C2H5 adsorbed on Mo(110) precovered with 10.7 F per nm², 1.12 nm² cell by rev-vdW-DF2 (remark: the layer rearranges into a higher form than its reference, and a lower one may exist; the layer has a lower arrangement that the search missed) → shortest bond from adsorbate C to surface Mo 2.29 Å, shortest bond from adsorbate H to surface Mo 2.01 Å, longest C-H bond length within the adsorbate 1.16 Å, C-C bond length within the adsorbate 1.51 Å